Relaxed structures from a DFT study of interstitial O near the interface of orthorhombic HfO2(100) on amorphous SiO2

They can include metastable forms and reference structures, such as a clean host or a free molecule. Learned potentials proposed many of the starting structures, and made any amorphous part.

A periodic cell (Hf50O175Si37, charge -1, net moment 1 μB), relaxed in r2SCAN:
262
Lattice="11.2608 0 0 0.0512 11.2991 0 0 0 25.829" pbc="T T T"
O 11.144 10.232 0
O 6.711 1.069 0.148
O 2.88 6.01 0.145
O 4.934 7.634 0.2
O 9.274 1.908 0.292
O 0.348 6.764 0.302
O 7.237 8.842 0.266
O 4.855 4.131 0.416
O 2.435 10.91 0.366
Hf 2.401 1.839 0.949
Hf 9.076 4.112 0.957
Hf 1.1 4.965 0.971
Hf 3.536 9.291 1.071
Hf 11.252 8.584 1.154
Hf 4.616 5.867 1.287
Hf 6.814 10.681 1.263
Hf 10.425 0.618 1.438
Hf 5.871 2.783 1.361
Hf 8.2 7.375 1.397
O 8.766 10.696 1.736
O 4.224 1.572 1.765
O 10.873 3.679 1.833
O 6.558 6.184 1.859
O 1.845 8.414 1.864
O 0.958 1.083 2.439
O 7.677 3.302 2.42
O 2.022 3.377 2.433
O 5.311 10.019 2.367
O 9.904 7.897 2.518
O 3.196 5.544 2.633
O 8.865 5.581 2.559
O 4.123 7.846 2.606
O 11.016 10.185 2.641
O 6.453 0.998 2.739
O 0.725 6.094 2.919
O 5.297 3.974 3.019
O 7.492 8.617 3
O 3.027 10.65 2.991
O 9.772 1.608 3.111
Hf 4.587 0.479 3.595
Hf 0.268 2.844 3.611
Hf 7.042 5.081 3.642
Hf 2.403 7.289 3.612
Hf 9.287 9.642 3.702
Hf 5.606 8.501 3.91
Hf 7.916 1.796 4.045
Hf 3.442 4.061 4.018
Hf 10.281 6.266 4.005
Hf 1.27 10.836 3.97
O 3.527 1.958 4.448
O 5.72 6.418 4.408
O 10.314 4.232 4.505
O 1.231 8.747 4.475
O 8.084 11.025 4.484
O 0.542 1.297 5.001
O 7.267 3.552 5.048
O 9.582 8.029 4.992
O 5.078 10.296 4.99
O 2.75 5.797 5.092
O 1.685 3.537 5.201
O 8.425 5.822 5.192
O 3.887 8.049 5.211
O 10.713 10.391 5.211
O 6.256 1.237 5.395
O 9.196 2.07 5.713
O 4.646 4.223 5.735
O 0.203 6.511 5.709
O 6.705 8.577 5.664
O 2.494 11.043 5.687
Hf 4.579 6.321 6.249
Hf 0.041 8.627 6.248
Hf 6.906 10.645 6.21
Hf 2.323 1.805 6.252
Hf 9.072 4.098 6.286
Hf 10.365 0.694 6.599
Hf 1.374 5.123 6.644
Hf 8.118 7.438 6.62
Hf 3.666 9.637 6.598
O 8.677 9.581 6.648
Hf 5.846 2.828 6.676
O 6.405 6.185 7.092
O 1.895 8.538 7.111
O 4.098 1.712 7.182
O 10.914 3.973 7.151
O 8.454 0.076 7.439
O 0.861 1.14 7.561
O 7.631 3.423 7.686
O 3.163 5.659 7.663
O 9.995 7.834 7.695
O 5.457 10.204 7.657
O 8.755 5.669 7.818
O 4.266 7.956 7.835
O 10.955 10.218 7.769
O 2.02 3.384 7.907
O 6.38 1.299 8.116
O 5.239 3.973 8.417
O 0.801 6.183 8.372
O 3.074 10.745 8.354
O 9.798 1.834 8.458
O 7.483 8.381 8.456
Hf 2.496 7.398 8.846
Hf 9.15 9.678 8.781
Hf 0.219 2.92 8.939
Hf 6.922 5.204 8.878
Hf 4.691 0.63 8.976
Hf 1.209 10.787 9.109
Hf 10.186 6.4 9.19
Hf 7.916 1.891 9.329
Hf 3.437 4.043 9.331
Hf 5.659 8.661 9.314
O 1.206 8.73 9.627
O 5.646 6.553 9.684
O 10.296 4.339 9.843
O 3.531 1.972 9.99
O 8.261 11.19 10.022
O 0.679 1.238 10.054
O 2.728 5.821 10.242
O 9.55 8.176 10.225
O 5.109 10.431 10.284
O 10.681 10.361 10.301
O 7.276 3.69 10.37
O 8.38 5.958 10.38
O 3.861 8.163 10.524
O 1.602 3.544 10.617
O 6.18 1.434 10.701
O 11.268 6.572 11.016
O 6.929 8.912 11.006
O 4.636 4.28 11.064
O 2.254 10.815 11.085
O 9.099 2.197 11.172
Hf 4.447 6.371 11.433
Hf 0.128 8.668 11.401
Hf 2.163 1.554 11.487
Hf 8.997 4.256 11.469
Hf 9.902 0.389 11.638
Hf 6.709 10.92 11.7
Hf 1.22 5.265 11.83
Hf 8.211 7.541 11.818
Hf 5.893 3.017 12.102
O 6.37 6.329 12.146
O 1.818 8.237 12.282
Hf 3.353 9.488 12.258
O 10.807 3.99 12.497
O 0.27 1.473 12.562
O 8.437 11.03 12.633
O 2.996 5.788 12.814
O 3.464 0.984 12.938
O 9.879 8.159 12.865
O 10.971 10.295 12.894
O 8.766 5.785 12.963
O 5.169 10.338 13.095
O 6.08 1.258 13.185
O 1.884 3.26 13.243
O 7.461 3.776 13.207
O 4.609 7.707 13.155
Si 0.268 2.856 13.373
O 4.526 3.401 13.587
Si 6.093 7.194 13.559
O 7.292 8.226 13.558
Si 4.769 0.495 13.784
O 0.787 5.847 13.762
Si 10.322 9.266 13.984
Si 7.806 5.128 14.116
O 2.733 9.857 14.15
Si 2.269 6.109 14.3
Si 3.143 3.493 14.365
O 6.468 5.968 14.606
O 10.983 2.668 14.836
O 0.328 8.72 14.815
Si 1.907 8.914 15.143
O 9.199 9.611 15.103
O 2.867 4.869 15.162
O 2.553 7.423 15.171
O 4.715 0.651 15.417
O 2.818 2.337 15.464
O 8.699 4.958 15.454
O 0.385 0.285 15.942
Si 11.028 1.753 16.161
Si 4.06 1.821 16.354
O 9.496 7.346 16.406
O 5.012 3.148 16.516
O 9.48 1.547 16.585
Si 9.206 8.937 16.587
Si 9.398 5.76 16.682
O 1.836 9.513 16.674
O 10.798 5.014 17.027
Si 0.596 10.45 17.114
O 0.555 2.617 17.28
O 7.466 3.084 17.266
O 7.781 9.145 17.391
O 10.446 9.652 17.377
Si 6.007 3.585 17.71
Si 8.658 2.173 17.821
O 3.642 1.403 17.873
Si 11.06 3.802 18.083
O 6.069 5.161 18.116
O 8.614 5.563 18.068
O 0.928 11.285 18.467
O 8.003 0.969 18.664
O 9.7 3.099 18.665
Si 7.072 8.904 18.856
O 5.546 2.758 19.021
Si 7.321 5.801 18.965
O 5.458 9.055 19.148
Si 4.242 1.857 19.326
O 0.694 4.307 19.304
O 7.301 7.371 19.263
O 1.278 6.892 19.658
Si 8.423 0.087 19.945
O 7.795 9.928 19.88
Si 0.345 10.941 19.932
O 10.055 11.271 20.001
O 4.718 0.546 20.117
O 0.547 9.362 20.074
Si 1.171 5.423 20.338
O 3.291 2.664 20.383
O 7.468 5.054 20.385
O 3.085 8.719 20.39
Si 1.55 8.22 20.553
Si 4.694 8.78 20.576
O 2.64 5.105 20.901
O 1 0.485 21.097
O 5.086 4.363 21.177
O 7.979 0.877 21.257
O 5.205 7.426 21.31
Si 3.575 3.913 21.416
O 0.183 5.499 21.623
Si 4.691 0.179 21.699
Si 6.589 4.618 21.665
O 5.082 9.911 21.677
O 1.076 7.912 22.075
O 7.233 3.262 22.236
O 3.261 0.425 22.343
Si 7.238 1.669 22.416
Si 1.694 0.686 22.528
O 5.74 1.079 22.535
O 6.51 5.769 22.805
Si 0.456 6.588 22.802
Si 5.47 7.016 22.862
O 3.396 3.686 23.015
O 1.41 2.166 23.118
O 4.084 6.678 23.603
O 10.355 6.733 23.647
O 1.219 10.908 23.627
O 6.176 8.215 23.716
O 8.089 1.405 23.768
O 1.622 6.173 23.822
Si 2.527 2.86 24.118
Si 2.822 6.939 24.625
O 3.317 1.731 24.934
O 2.644 8.47 25.109
Si 10.146 6.417 25.243
Si 5.866 8.676 25.22
Si 1.133 11.078 25.219
Si 7.902 1.921 25.264
O 1.887 3.58 25.478
O 10.642 4.774 25.506
O 7.407 3.419 25.613
O 5.193 10.101 25.591
O 0.585 1.246 25.745
O 8.598 5.876 25.789
O 9.641 7.968 25.809

A periodic cell (Hf50O175Si37, charge -2), relaxed in r2SCAN:
262
Lattice="11.2608 0 0 0.0512 11.2991 0 0 0 25.829" pbc="T T T"
O 2.885 6.006 0.14
O 6.709 1.067 0.161
O 4.935 7.63 0.202
O 9.274 1.908 0.287
O 0.353 6.768 0.292
O 7.237 8.851 0.264
O 4.86 4.136 0.403
O 2.428 10.907 0.362
Hf 2.392 1.837 0.959
Hf 9.073 4.114 0.96
Hf 1.104 4.973 0.991
Hf 3.534 9.296 1.085
Hf 11.248 8.584 1.153
Hf 4.615 5.863 1.3
Hf 6.809 10.681 1.283
Hf 10.416 0.621 1.445
Hf 5.86 2.787 1.365
Hf 8.196 7.38 1.393
O 8.759 10.705 1.743
O 4.219 1.574 1.762
O 10.87 3.68 1.83
O 6.56 6.19 1.851
O 1.843 8.414 1.854
O 0.952 1.08 2.432
O 7.665 3.302 2.414
O 2.014 3.371 2.432
O 5.296 10.018 2.37
O 8.863 5.582 2.549
O 9.895 7.899 2.502
O 3.167 5.543 2.618
O 4.118 7.845 2.61
O 11.009 10.185 2.64
O 6.44 0.991 2.76
O 0.719 6.102 2.902
O 5.282 4 2.998
O 7.485 8.633 2.997
O 3.014 10.651 2.984
O 9.761 1.613 3.104
Hf 4.57 0.468 3.611
Hf 0.255 2.839 3.622
Hf 7.042 5.088 3.643
Hf 2.4 7.298 3.621
Hf 9.29 9.64 3.716
Hf 5.603 8.513 3.929
Hf 3.432 4.067 4.019
Hf 10.282 6.264 3.999
Hf 1.254 10.838 3.984
Hf 7.904 1.799 4.065
O 3.533 1.969 4.444
O 5.711 6.421 4.395
O 10.311 4.237 4.498
O 1.221 8.754 4.466
O 8.106 11.027 4.522
O 0.535 1.294 4.989
O 7.255 3.563 5.032
O 9.603 8.015 4.961
O 5.087 10.313 5.006
O 2.747 5.803 5.08
O 1.677 3.543 5.194
O 8.424 5.828 5.178
O 3.874 8.06 5.209
O 10.695 10.395 5.223
O 6.296 1.243 5.436
O 9.206 2.091 5.698
O 4.633 4.232 5.725
O 0.212 6.514 5.695
O 6.663 8.559 5.68
O 2.503 11.043 5.671
Hf 2.297 1.803 6.247
Hf 11.285 8.632 6.25
Hf 9.065 4.112 6.29
Hf 4.584 6.327 6.25
Hf 6.981 10.642 6.279
Hf 1.371 5.135 6.641
Hf 8.118 7.452 6.613
Hf 3.684 9.649 6.602
Hf 10.288 0.701 6.658
Hf 5.819 2.825 6.68
O 8.633 9.475 6.681
O 10.918 4 7.144
O 6.395 6.171 7.088
O 1.887 8.551 7.104
O 4.06 1.706 7.176
O 0.846 1.128 7.544
O 8.381 0.244 7.594
O 7.623 3.409 7.655
O 3.159 5.676 7.653
O 10.021 7.818 7.701
O 5.475 10.212 7.686
O 8.754 5.663 7.818
O 4.261 7.968 7.838
O 10.928 10.221 7.77
O 2.029 3.393 7.902
O 6.269 1.373 8.163
O 3.06 10.735 8.349
O 5.221 4 8.405
O 0.804 6.182 8.375
O 9.861 1.9 8.463
O 7.467 8.335 8.492
Hf 9.101 9.688 8.724
Hf 2.486 7.407 8.839
Hf 0.246 2.956 8.944
Hf 6.919 5.19 8.872
Hf 4.649 0.619 9.001
Hf 1.188 10.798 9.098
Hf 7.948 1.762 9.229
Hf 10.178 6.417 9.194
Hf 3.441 4.058 9.331
Hf 5.652 8.653 9.331
O 1.202 8.74 9.625
O 5.632 6.543 9.687
O 10.325 4.366 9.859
O 0.721 1.261 10.032
O 3.54 1.991 10.014
O 8.252 11.135 10.081
O 2.724 5.827 10.238
O 9.539 8.197 10.228
O 5.08 10.422 10.318
O 10.692 10.391 10.307
O 7.264 3.676 10.352
O 8.379 5.956 10.37
O 3.85 8.159 10.536
O 1.609 3.557 10.63
O 6.195 1.405 10.721
O 11.273 6.599 11.012
O 6.9 8.896 11.037
O 9.106 2.178 11.121
O 4.633 4.283 11.065
O 2.253 10.823 11.08
Hf 8.978 4.229 11.43
Hf 4.444 6.366 11.434
Hf 0.118 8.691 11.39
Hf 2.158 1.559 11.49
Hf 9.869 0.381 11.649
Hf 6.701 10.911 11.725
Hf 1.196 5.27 11.821
Hf 8.21 7.532 11.809
Hf 5.901 2.999 12.064
O 6.371 6.315 12.144
Hf 3.35 9.499 12.245
O 1.805 8.264 12.291
O 10.791 3.984 12.495
O 0.256 1.47 12.551
O 8.419 11.044 12.682
O 2.972 5.792 12.803
O 8.765 5.766 12.944
O 9.876 8.153 12.867
O 10.959 10.297 12.905
O 3.444 0.963 12.952
O 5.16 10.327 13.124
O 6.061 1.257 13.198
O 1.871 3.25 13.245
O 7.465 3.748 13.196
O 4.611 7.685 13.169
Si 0.254 2.851 13.362
O 4.516 3.389 13.569
Si 6.098 7.172 13.559
O 7.3 8.199 13.573
Si 4.755 0.49 13.793
O 0.77 5.841 13.765
Si 10.315 9.26 13.982
Si 7.809 5.105 14.093
O 2.733 9.855 14.158
Si 3.14 3.49 14.349
Si 2.256 6.106 14.291
O 6.473 5.937 14.601
O 10.973 2.658 14.83
O 0.317 8.724 14.829
O 2.866 4.867 15.149
Si 1.902 8.911 15.137
O 9.192 9.606 15.107
O 2.536 7.415 15.173
O 4.703 0.648 15.431
O 8.705 4.944 15.439
O 2.811 2.346 15.465
O 0.378 0.279 15.943
Si 11.023 1.748 16.155
Si 4.05 1.826 16.353
O 9.491 7.338 16.408
O 5.009 3.148 16.52
O 9.476 1.544 16.591
Si 9.204 8.93 16.584
Si 9.392 5.75 16.667
O 1.832 9.507 16.677
O 10.794 5.012 17.027
Si 0.591 10.441 17.111
O 0.55 2.613 17.276
O 7.464 3.082 17.275
O 7.779 9.14 17.393
O 10.441 9.645 17.382
Si 6.003 3.583 17.712
Si 8.658 2.172 17.826
O 3.629 1.415 17.876
Si 11.059 3.799 18.079
O 6.062 5.159 18.121
O 8.605 5.553 18.055
O 0.92 11.284 18.464
O 8.004 0.969 18.674
O 9.701 3.097 18.669
Si 7.073 8.898 18.856
O 5.544 2.757 19.025
Si 7.321 5.796 18.962
O 5.459 9.047 19.15
Si 4.236 1.859 19.327
O 0.698 4.305 19.299
O 7.306 7.366 19.264
O 1.279 6.889 19.655
O 7.792 9.923 19.882
Si 0.345 10.94 19.932
Si 8.421 0.082 19.951
O 10.052 11.26 20.009
O 4.709 0.543 20.112
O 0.556 9.362 20.073
Si 1.175 5.42 20.335
O 3.291 2.664 20.39
O 7.469 5.049 20.381
O 3.089 8.708 20.393
Si 1.551 8.216 20.553
Si 4.698 8.775 20.581
O 2.646 5.105 20.895
O 0.995 0.489 21.096
O 5.088 4.363 21.186
O 7.976 0.867 21.265
O 5.216 7.427 21.315
Si 3.576 3.914 21.424
O 0.188 5.493 21.62
Si 4.684 0.18 21.695
Si 6.593 4.617 21.667
O 5.081 9.913 21.675
O 1.07 7.909 22.07
O 7.238 3.259 22.23
O 3.254 0.423 22.336
Si 7.234 1.665 22.421
Si 1.688 0.69 22.532
O 5.731 1.086 22.526
O 6.522 5.771 22.803
Si 0.459 6.582 22.803
Si 5.477 7.016 22.87
O 3.39 3.687 23.019
O 1.407 2.173 23.113
O 4.09 6.669 23.599
O 10.356 6.724 23.642
O 1.211 10.911 23.626
O 6.175 8.218 23.722
O 8.075 1.397 23.774
O 1.633 6.172 23.812
Si 2.521 2.861 24.127
Si 2.829 6.938 24.627
O 3.308 1.725 24.93
O 2.652 8.47 25.098
Si 10.147 6.416 25.244
Si 5.861 8.679 25.229
Si 1.126 11.079 25.221
Si 7.896 1.919 25.273
O 1.885 3.581 25.484
O 10.642 4.777 25.508
O 7.404 3.419 25.606
O 5.187 10.103 25.595
O 0.579 1.247 25.741
O 8.595 5.877 25.783
O 9.64 7.968 25.797
O 11.137 10.23 25.823

A periodic cell (Hf50O175Si37), relaxed in HSE06:
262
Lattice="11.2608 0 0 0.0512 11.2991 0 0 0 25.829" pbc="T T T"
O 9.623 7.986 0.018
O 6.696 1.094 0.126
O 2.865 6.021 0.124
O 11.136 10.229 0.066
O 4.925 7.641 0.18
O 9.257 1.909 0.303
O 0.324 6.785 0.331
O 7.216 8.852 0.282
O 4.855 4.147 0.409
O 2.42 10.92 0.367
Hf 2.38 1.831 0.948
Hf 9.075 4.127 0.948
Hf 1.085 4.973 0.947
Hf 3.511 9.284 1.004
Hf 11.2 8.584 1.229
Hf 6.785 10.71 1.239
Hf 5.856 2.786 1.337
Hf 4.592 5.878 1.264
Hf 8.174 7.386 1.411
Hf 10.387 0.597 1.458
O 4.21 1.583 1.779
O 8.715 10.708 1.775
O 10.868 3.738 1.851
O 6.523 6.214 1.871
O 1.818 8.469 1.877
O 5.267 10.043 2.334
O 0.927 1.069 2.446
O 7.642 3.342 2.398
O 2.003 3.371 2.432
O 3.162 5.544 2.61
O 8.832 5.591 2.573
O 4.085 7.842 2.55
O 9.832 7.911 2.573
O 6.454 1.008 2.714
O 10.93 10.194 2.725
O 0.704 6.147 2.926
O 5.276 3.962 3.02
O 7.434 8.633 3.044
O 3.015 10.677 3.049
O 9.765 1.678 3.092
Hf 4.584 0.503 3.601
Hf 0.265 2.83 3.602
Hf 7.001 5.088 3.628
Hf 2.372 7.285 3.59
Hf 5.517 8.514 3.818
Hf 9.165 9.64 3.81
Hf 7.921 1.86 3.993
Hf 3.419 4.059 3.995
Hf 10.259 6.26 4.012
Hf 1.247 10.819 3.975
O 3.48 1.965 4.442
O 5.622 6.381 4.372
O 10.311 4.212 4.522
O 1.238 8.746 4.494
O 8.129 11.198 4.547
O 0.516 1.267 5.012
O 9.62 7.995 5.049
O 5.2 10.284 4.991
O 7.275 3.585 5.058
O 2.745 5.807 5.092
O 1.675 3.531 5.208
O 8.432 5.786 5.194
O 3.88 8.079 5.173
O 6.116 1.394 5.28
O 10.657 10.316 5.295
O 6.615 8.162 5.601
O 4.61 4.24 5.734
O 0.207 6.485 5.722
O 2.514 11.047 5.694
O 9.132 2.044 5.76
O 7.579 9.188 5.773
Hf 4.569 6.332 6.229
Hf 2.318 1.789 6.25
Hf 9.091 4.055 6.284
Hf 0.101 8.577 6.26
Hf 6.845 11.081 6.32
Hf 10.334 0.64 6.612
Hf 1.387 5.106 6.647
Hf 8.161 7.288 6.647
Hf 3.692 9.643 6.578
Hf 5.829 2.943 6.668
O 6.407 6.061 7.1
O 1.952 8.539 7.125
O 4.129 1.736 7.176
O 10.922 3.961 7.168
O 8.649 10.917 7.253
O 0.857 1.131 7.573
O 5.457 10.221 7.603
O 7.633 3.435 7.723
O 3.174 5.656 7.67
O 9.919 7.932 7.665
O 8.792 5.659 7.837
O 4.311 7.952 7.803
O 11.009 10.181 7.808
O 2.013 3.381 7.917
O 6.502 1.205 7.951
O 0.803 6.241 8.343
O 7.527 8.468 8.34
O 9.775 1.777 8.432
O 3.108 10.769 8.356
O 5.249 3.918 8.456
Hf 2.534 7.409 8.845
Hf 4.728 0.653 8.939
Hf 0.212 2.881 8.93
Hf 6.931 5.186 8.915
Hf 9.214 9.699 8.856
Hf 1.248 10.777 9.123
Hf 10.22 6.402 9.196
Hf 7.936 1.925 9.344
Hf 3.423 4.029 9.347
Hf 5.713 8.67 9.267
O 1.231 8.725 9.642
O 5.687 6.577 9.671
O 10.313 4.339 9.833
O 3.539 1.954 9.983
O 8.275 11.225 9.97
O 0.671 1.219 10.076
O 2.741 5.825 10.242
O 9.588 8.144 10.234
O 5.183 10.44 10.207
O 10.692 10.346 10.331
O 7.299 3.699 10.404
O 8.407 5.953 10.382
O 3.896 8.178 10.497
O 6.183 1.456 10.599
O 1.627 3.534 10.613
O 6.996 8.925 10.944
O 4.654 4.302 11.049
O 0.03 6.549 11.017
O 9.133 2.206 11.143
O 2.277 10.808 11.096
Hf 4.46 6.392 11.418
Hf 0.15 8.646 11.42
Hf 2.179 1.544 11.492
Hf 9.032 4.266 11.484
Hf 6.729 10.93 11.642
Hf 9.951 0.404 11.654
Hf 1.257 5.256 11.845
Hf 8.227 7.54 11.823
Hf 5.906 3.041 12.088
O 6.38 6.349 12.135
O 1.841 8.209 12.28
Hf 3.356 9.472 12.292
O 10.837 3.986 12.502
O 0.298 1.48 12.58
O 8.45 11.048 12.58
O 3.034 5.791 12.817
O 3.477 0.988 12.935
O 9.894 8.157 12.866
O 10.978 10.288 12.907
O 8.776 5.79 12.967
O 5.186 10.355 13.044
O 6.093 1.261 13.101
O 4.623 7.726 13.136
O 1.91 3.269 13.245
O 7.467 3.795 13.201
Si 0.299 2.863 13.392
Si 6.104 7.212 13.546
O 7.293 8.249 13.526
O 4.547 3.397 13.566
Si 4.796 0.507 13.75
O 0.83 5.833 13.764
Si 10.336 9.256 13.997
Si 7.809 5.141 14.12
O 2.743 9.841 14.165
Si 2.306 6.105 14.307
Si 3.176 3.491 14.366
O 6.474 5.992 14.59
O 11.004 2.666 14.844
O 0.344 8.705 14.812
O 9.205 9.59 15.103
O 2.912 4.867 15.16
O 2.572 7.419 15.18
Si 1.915 8.905 15.166
O 4.766 0.663 15.378
O 2.854 2.328 15.449
O 8.688 4.973 15.459
O 0.387 0.288 15.956
Si 11.032 1.754 16.173
Si 4.093 1.808 16.34
O 9.495 7.341 16.423
O 5.032 3.137 16.507
O 9.481 1.555 16.574
Si 9.204 8.931 16.597
Si 9.39 5.758 16.699
O 1.829 9.514 16.685
O 10.784 5.006 17.035
Si 0.589 10.452 17.127
O 0.554 2.623 17.287
O 7.466 3.062 17.277
O 7.779 9.142 17.392
O 10.445 9.65 17.372
Si 6.01 3.57 17.715
O 3.668 1.377 17.85
Si 8.662 2.156 17.823
Si 11.046 3.797 18.094
O 6.067 5.144 18.113
O 8.604 5.553 18.078
O 0.903 11.293 18.477
O 8.032 0.94 18.66
O 9.694 3.082 18.667
Si 7.064 8.898 18.854
O 5.537 2.743 19.017
Si 7.307 5.794 18.968
O 5.452 9.055 19.145
O 7.284 7.364 19.247
Si 4.231 1.846 19.316
O 0.66 4.3 19.325
O 1.264 6.872 19.659
O 7.789 9.914 19.88
Si 0.337 10.921 19.942
Si 8.423 0.068 19.954
O 0.557 9.344 20.036
O 10.05 11.236 20.048
O 4.682 0.542 20.128
O 3.275 2.663 20.355
O 7.441 5.055 20.39
Si 1.14 5.415 20.353
O 3.081 8.684 20.379
Si 1.543 8.204 20.538
Si 4.685 8.771 20.568
O 2.603 5.086 20.917
O 1 0.442 21.116
O 7.963 0.872 21.25
O 5.058 4.356 21.184
O 5.211 7.428 21.306
Si 3.549 3.897 21.405
O 0.15 5.515 21.635
Si 4.668 0.17 21.706
Si 6.563 4.609 21.664
O 5.047 9.902 21.673
O 1.053 7.925 22.061
O 7.203 3.25 22.227
O 3.249 0.419 22.375
Si 7.224 1.659 22.407
Si 1.677 0.656 22.549
O 5.734 1.054 22.534
O 6.489 5.756 22.807
Si 0.428 6.614 22.799
Si 5.469 7.015 22.852
O 3.36 3.656 23.002
O 1.38 2.132 23.14
O 4.076 6.695 23.591
O 10.342 6.774 23.666
O 6.188 8.203 23.713
O 1.192 10.887 23.656
O 8.085 1.413 23.76
O 1.598 6.203 23.818
Si 2.5 2.846 24.115
Si 2.813 6.948 24.601
O 3.299 1.741 24.952
O 2.644 8.475 25.098
Si 7.901 1.936 25.249
Si 5.867 8.678 25.205
Si 1.102 11.075 25.239
Si 10.136 6.447 25.256
O 1.861 3.575 25.476
O 10.628 4.8 25.5
O 7.414 3.432 25.604
O 5.187 10.1 25.563
O 0.555 1.238 25.767
O 8.593 5.899 25.813
